Computed values

With HSE06 on r2SCAN geometries, we obtain for an O atom (bonded to 2 Ga and 1 Zn at 1.84 to 1.96 Å) in amorphous oxide of Ga and Zn in the atomic ratio 1:1 (quenched sample no. 5, free of defects) (remark: such values missed their lab check; a learned potential made the glass) a ¹⁷O quadrupolar coupling constant C_Q of 4.51 MHz.
Calculations on Ag_Zn-S_O in ZnO (charge 0, spin 1/2, about C3v symmetry, nucleus: Ag with 3 O at 2.19 to 2.21 Å and 1 S at 2.32 Å, part of the defect and with the most spin) with r2SCAN on HSE06 geometries yield a net unpaired spin inside the atomic Voronoi polyhedron of 0.317 electrons.
With RPBE//rev-vdW-DF2, we obtain for the reaction Nb(CH3O)5(g) + 2 SiH2I2(g) → NbSi2(s) + 5 HCHO(g) + 5/2 H2(g) + 4 HI(g) (remark: this method missed its lab check, putting depositions too far uphill) a ΔE_rxn (electronic) of 8.93 eV, a reaction free energy at 200 °C with each gas at 1 bar of 2.52 eV, a reaction free energy at 300 °C with each gas at 1 bar of 1.43 eV and a reaction free energy at 400 °C with each gas at 1 bar of 0.34 eV.
Calculations on the recoil ejection of GeO from the surface of bare p(2×2) buckled-dimer (100) surface of germanium modified by adding 6.3 oxygen atoms per square nanometer (kick along the outward normal to the group GeO as a whole with ligands that it shared with its neighbours, which has 1 Ge-O and 1 O-Ge bonds to the surface and whose Ge is outermost, 1.28 nm² cell at 0 K, one trajectory after a recoil of 7.037 eV) with r2SCAN molecular dynamics yield a largest substrate-atom displacement u_max at the instant the emitted GeO gets clear of 0.99 Å.
With DFT (r2SCAN), we obtain for B_Mg-Ga_Mg in MgO (charge +2, Cs symmetry, local vibrational mode: the 3rd highest of 4, mostly of atoms other than the defect's B) (remark: its lab check passed, but had no case like this) an isotopic shift Δν in the harmonic approximation (¹⁰B relative to ¹¹B at the B atom of the defect) of 2.2 cm^-1.
Calculations on Ga_Si in β-SiC (3C polytype, charge 0, spin 1/2, about C3v symmetry, nucleus: Si with 4 C at 1.86 to 1.90 Å, 1.86 Å from the atom with the most spin, mean of 3 alike) with r2SCAN on HSE06 geometries yield a net unpaired spin inside the atomic Voronoi polyhedron of 0.002 electrons.
With transition-state theory on HSE06-D3(BJ)//r2SCAN+rVV10 with a ωB97M-V cluster correction, we obtain for the etch step (*Si)3Si• + PF5(g) → (*Si)3SiF + PF4(g) (the dangling bond taking F from PF5) on Si(111) with one F bonded to every outermost Si atom (surface unit cell of 1.15 nm²) (remark: r2SCAN+rVV10 missed its lab check on barriers; a structure isn't fully relaxed; semilocal DFT tends to lower or remove radicals' barriers) a log10 of the reaction rate per free site (s⁻¹) from the gas at 1 Torr and 25 °C of -13.4, a log10 of the reaction rate per free site (s⁻¹) from the gas at 1 Torr and 250 °C of -7.0 and a log10 of the reaction rate per free site (s⁻¹) from the gas at 1 Torr and 600 °C of -3.4.
With DFT (r2SCAN), we obtain for an As vacancy near the interface of Al2O3 on an As-terminated In0.5Ga0.5As(001) surface (distance into In0.5Ga0.5As from interface 1 of 6.8 Å, interface 1 being the upper (001) face of In0.5Ga0.5As with As termination, against Al2O3, neighbours 2 Ga + 2 In) (remark: one site in one model; the defect moves or rebonds away from this site; includes a wider rearrangement of the stack; not converged with the cell's size; the same calculation in HSE06 missed its lab check) an effective electron correlation energy, U_eff, of the defect in charge state -2 of -0.28 eV.
Calculations on Zn on Zr's site in monoclinic ZrO2 in P21/c (net spin 0 μB at charge 0 and 1 μB at charge -1) with HISS (remark: one charge is never the lowest (negative U); one vibration describes it poorly; from an extrapolated curve; such barriers missed their lab check, and real ones can be far lower) yield a classical barrier to electron trapping by the defect in charge state 0, from configuration-coordinate curves of 0.05 eV and a Marcus barrier height for electron trapping at the defect with charge 0 of 0.01 eV.
With LAK on r2SCAN geometries, we obtain for an O atom (bonded to 1 Ga and 3 Zn; 3.95 Å from the defect) at interstitial H (charge +1; as a hydroxyl; nearest metals Zn at 2.3 Å, Zn at 2.4 Å, Ga at 2.6 Å, Zn at 2.7 Å and Zn at 3.1 Å) in amorphous oxide of Ga and Zn in the atomic ratio 1:2 (remark: such values missed their lab check; a learned potential made the glass; includes a lasting rearrangement of the glass; the sign means little, as η is near 1) a ¹⁷O quadrupolar coupling constant C_Q of 2.29 MHz.
Calculations on perovskite-phase SrZrO3 with 2 yttrium substituted for strontium and 1 strontium vacancy for every 8 formula units (configuration: lowest-energy found, stress: none, space group: Pm, axes: pseudocubic (a ≤ b ≤ c)) with DFT (LDA) (remark: the same calculation in PBEsol on the r2SCAN+rVV10 structure missed its lab check) yield an optical relative permittivity parallel to a of 4.61, a high-frequency dielectric constant along b of 4.65 and an optical permittivity ε_∞ along c of 4.75.
With r2SCAN+rVV10//rev-vdW-DF2, we obtain for the surface reaction Ir(CH2CHCH2)(CO)3_ads → Ir(CH2CHCH)(CO)3_ads + H_ads on Ir(111) with 3.1 × 10¹⁴ cm⁻² of preadsorbed CH2CHCH2 (1.61 nm² surface supercell) (remark: the same calculation in rev-vdW-DF2 missed its lab check on clean surfaces' barriers; a bond is so stretched that an adsorbate may be little more than its pieces; a ligand is bound by another atom than usual; the barrier may be far too high, as the path may not begin at the reactant's lowest pose) a barrier height from the adsorbed reactant to the transition state of 0.73 eV.
Calculations on an interstitial H atom near the interface of a Si3N4 layer on Si(111) (4.1 Å into the Si from interface 2, bonded to 2 Si at charge +1, bonded to 1 Si at charge -1) with TASK (remark: one site in one model; its depth differs with its charge; the same calculation in HSE06 missed its lab check) yield an effective electron correlation energy, U_eff, of the defect in charge state 0 of 0.21 eV.
With hybrid DFT (HSE06), we obtain for O_i in paraguanajuatite (Bi2Se3) (using elemental reference phases for the atomic chemical potentials) (remark: a lower state may be missing; not checked against measurements) a midgap formation energy of 0.18 eV, a favored charge state for the Fermi level at the gap center of 0.00 e, a formation energy (charge 0, Fermi level at VBM) of 0.18 eV and a formation energy (charge -2, Fermi level at VBM) of 1.32 eV.
With ωB97X-V, we obtain for the exit-channel complex of the gas-phase MoHCl4 + AlH3 → MoH2Cl3 + AlH2Cl ligand exchange (total electron spin 1/2) a r(H–H) for the extra bond between the two reactant fragments of 1.00 Å, a Mayer bond order for the extra H-H bond linking the two reactants of 0.38, a q_Hirshfeld (first reactant fragment) of -0.13 e and an excess of spin-up over spin-down electrons on the first reactant's atoms of 1.00.
Calculations on a Zn atom (bonded to 5 O; to 4 O without the defect; 4.00 Å from the defect) at an O vacancy with one H 3.1 Å away (charge -1; as H on metal; the missing O was bonded to 1 In, 1 Ga and 2 Zn; the metals nearest to the vacant site are In at 1.7 Å, In at 2.1 Å, Zn at 2.2 Å, Ga at 2.7 Å and Zn at 3.2 Å) in amorphous InGaZnO_x (In/Ga/Zn molar ratio 1/1/2) with DFT (r2SCAN) (remark: not checked against measurements; a learned potential made the glass; metals trap two of the electrons, and in HSE06 such forms are almost never as stable as charge +1; includes a lasting rearrangement of the glass; without the cell's charged background, about 0.2 eV higher per unit of positive charge; with the core hole its sign may differ) yield a Zn 1s BE shift (initial state only) vs. mean Zn BE of the defect-free film of 0.10 eV and a Zn 1s binding energy shift without final-state effects, relative to the same atom in the absence of the defect of -0.06 eV.
Calculations on polar Pca2₁ ZrO2 containing Ho on 18.8% of cation sites together with compensating O-site vacancies on 4.69% of O sites (relaxed lattice parameters and positions (zero stress), one Zr26Ho6O61 SQS, no configurational averaging) with r2SCAN+rVV10 (remark: not checked against measurements; the polar phase is strongly distorted; a more distorted form of the stress-free polar phase is lower) yield an ε_∞ (mean) of 4.82.
With DFT (r2SCAN), we obtain for In2O3:Mn (Ia-3, [Mn] = 9.5×10²⁰ cm⁻³, 3.12% of In sites) (ordered neutral dopants, site CN = 6 (O neighbors), undoped-host lattice (r2SCAN), site sym. 2, w/o SOC) (remark: not checked against measurements; another form is close in energy, and other methods may prefer it) a calculated second-lowest majority-spin in-gap impurity band, mean energy above the VBM of 1.08 eV, a calculated lowest energy of the second-lowest majority-spin impurity band in the forbidden gap, measured from the valence-band maximum of 1.06 eV, a calculated top of the second-lowest majority-spin impurity band in the gap above the valence band edge of 1.09 eV, a filling of the second-lowest majority-spin dopant-induced band in the gap of 100 %, a Mn projection of the second majority-spin impurity band up from the bottom of the gap of 52 % and a weight of the second-lowest majority-spin in-gap impurity band on the atoms neighboring Mn of 37 %.
With G0W0@ωB97X-D3(BJ)//ωB97X-D3(BJ), we obtain for gaseous SiCl3(Me-amd) (name: trichloro(N,N'-dimethylacetamidinato)silane) (remark: not checked against measurements) a binding energy of occupied level 26 counted down from the HOMO, degenerate levels counted once of 27.7 eV and a binding energy of occupied level 27 counted down from the HOMO, degenerate levels counted once of 30.9 eV.
Calculations on B_Si-H_i in zircon-type HfSiO4 (defect charge +1, electron spin 1/2, point symmetry ~C1) with DD-PBE0 on HSE06 geometries yield a summed spin population Σρ(B) of -0.01 electrons, a summed spin population Σρ(H) of 0.00 electrons, a summed spin population Σρ(Hf) of -0.01 electrons, a summed spin population Σρ(O) of 1.03 electrons and a summed spin population Σρ(Si) of 0.00 electrons.
With DFT (r2SCAN), we obtain for F migration by the interstitial mechanism in Re in P63/mmc (at the highest saddle for diffusion in three dimensions, F next to 4 Re) a lower local-mode energy ħω_⊥ of fluorine transverse to the path (frozen host) of 58 meV and an energy ħω of the higher of the two F modes transverse to the diffusion path (frozen lattice) of 71 meV.
With DFT (r2SCAN), we obtain for an O atom (bonded to 1 In and 2 Ga; 2.68 Å from the defect) at an O vacancy holding one H (charge +1; as H on metal; the missing O was bonded to 1 In and 2 Ga; nearest metals Ga at 1.7 Å, In at 2.0 Å, Ga at 2.6 Å, Ga at 3.3 Å and In at 3.4 Å) in amorphous oxide of In and Ga in the atomic ratio 1:2 (remark: not checked against measurements; a learned potential made the glass; without the cell's charged background, about 0.2 eV higher per unit of positive charge; with the core hole its sign may differ) an O 1s BE shift (initial state only) vs. mean O BE of the defect-free film of -0.05 eV and an O 1s binding energy shift without final-state effects, relative to the same atom in the absence of the defect of 0.02 eV.
With optB88-vdW//rev-vdW-DF2, we obtain for Al-terminated NiAl(100) slab carrying adsorbed Al(N(CH3)2)Cl2 (remark: the same calculation in rev-vdW-DF2 missed its lab check) an adsorption energy ΔE_ads (exothermic negative) of -3.16 eV and a formation energy (reference states: Al(s), CH4(g), NH3(g), HCl(g), H2(g)) of -4.00 eV.
Calculations on an N dangling bond (backed by three Ga) with Se in place of the N near the interface of Al2O3 on GaN(0001) (1.2 Å into the GaN from interface 2, the N face, (000-1), of GaN against Al2O3) with hybrid DFT (HSE06) (remark: one site in one model) yield a total spin magnetisation in charge state 0 of 0.00 Bohr magnetons, a nearest-neighbor distance of the Se atom, to Ga, charge state 0 of 2.365 Å and an IAO charge of the Se atom, charge state 0 of -0.07 e.
With PBEsol ΔSCF on r2SCAN+rVV10 geometries, we obtain for an O atom (in C9H21O3Ti; bonded to C and Ti; accepting an H bond from O; one of 3 alike) of the adsorbed product of the step O-H* + Ti(OiPr)4 → O-Ti(OiPr)3* + iPrOH on hydroxylated β-Ga2O3(010) surface with 5.8 terminal and 5.8 bridging OH groups per nm² (areal coverage of 0.73 per square nanometer) (remark: its lab check passed, but had no case like this; the product may have lower forms) an E_B(O 1s) (adsorbate-free surface E_vac = 0, calibrated to one experimental line) of 536.44 eV and an O 1s relative binding energy (substrate line set to zero) of 0.66 eV.
With optB88-vdW//rev-vdW-DF2, we obtain for the reaction Ru(tmm)(CO)3(g) + 6 O2(g) → Ru(s) + 5 CO2(g) + 2 CO(g) + 3 H2O(g) (tmm: trimethylenemethane) (remark: this method missed its lab check, putting depositions too far uphill) a ΔE_rxn (electronic) of -23.94 eV, a reaction free energy at 200 °C with each gas at 1 bar of -25.71 eV, a reaction free energy at 300 °C with each gas at 1 bar of -26.09 eV and a reaction free energy at 400 °C with each gas at 1 bar of -26.48 eV.
With hybrid DFT (HSE06), we obtain for B_Sb in Al8SbAs7 in F-43m (alloy with an ordered atomic arrangement) (remark: a further charge may be stable) a highest stable defect charge state of 0.00 e and a lowest stable charge state q of -2 e.
With DFT (r2SCAN), we obtain for Al on Ge's site next to Si on Ge's site in rutile GeO2 in P42/mnm (charge -1) (remark: such values missed their lab check) an initial-state O 1s core-level binding-energy shift relative to the perfect crystal, averaged over 2 atoms 1.2 Å from the defect center of -1.02 eV, an initial-state O 1s core-level binding-energy shift relative to the perfect crystal, averaged over 2 atoms 2.3 Å from the defect center of -0.41 eV, an initial-state O 1s core-level binding-energy shift relative to the perfect crystal, averaged over 2 atoms 2.4 Å from the defect center of -0.76 eV, an initial-state O 1s core-level binding-energy shift relative to the perfect crystal, averaged over 2 atoms 3.0 Å from the defect center of -0.38 eV, an initial-state O 1s core-level binding-energy shift relative to the perfect crystal, averaged over 2 atoms 3.1 Å from the defect center of -0.93 eV and an initial-state O 1s core-level binding-energy shift relative to the perfect crystal, averaged over 2 atoms 3.6 Å from the defect center of -0.26 eV.
With PBEsol + non-self-consistent spin-orbit coupling on rescaled r2SCAN geometries, we obtain for a free-standing (001) slab, 0.7 nm thick, of Pt2Si in I4/mmm (5-atomic-layer slab, Si termination on both surfaces, 300 K, current ∥ [010]) (remark: not checked against measurements) a width-normalised ballistic conductance for a chemical potential shift of -0.2 eV of 4.44 G₀/nm, a width-normalised ballistic conductance for a chemical potential shift of -0.1 eV of 5.22 G₀/nm, a width-normalised ballistic conductance for a chemical potential shift of +0.1 eV of 5.31 G₀/nm and a width-normalised ballistic conductance for a chemical potential shift of +0.2 eV of 5.27 G₀/nm.
With RPBE//rev-vdW-DF2, we obtain for H2O on Cp-precovered Mo(321) (2.4 Cp/nm²) (1.67 nm² surface supercell) (remark: the same calculation in rev-vdW-DF2 missed its lab check on clean surfaces; the layer has a lower arrangement that the search missed; the clean surface's cell may differ in width) an E_ads − E_ads(clean surface), positive if weaker of 0.46 eV.
With PBEsol on HSE06 geometries, we obtain for O_N-O_N in h-BN in P6_3/mmc (at the measured lattice, charge +1, spin 1/2, about Cs symmetry, nucleus: N with 3 B at 1.42 to 1.46 Å, 2.89 Å from the atom with the most spin, mean of 2 alike) a ¹⁴N isotropic hyperfine coupling constant of 0.47 MHz, a dipolar hyperfine coupling T of ¹⁴N (A∥ = A_iso + 2T) of -0.15 MHz, a quadrupolar coupling constant C_Q for nitrogen-14 of 0.19 MHz and a net unpaired spin inside the atomic Voronoi polyhedron of 0.004 electrons.
With ωB97M-V//ωB97X-D3(BJ), we obtain for the gas-phase reaction Rh(CH2CHCH2)(CO)2 + HBr → RhBr(CO)2 + CH3CHCH2 a quantum tunnelling correction factor at 100 °C from the Eckart model for the highest transition state of 2.1, a quantum tunnelling correction factor at 200 °C from the Eckart model for the highest transition state of 1.6, a quantum tunnelling correction factor at 300 °C from the Eckart model for the highest transition state of 1.4 and a quantum tunnelling correction factor at 400 °C from the Eckart model for the highest transition state of 1.3.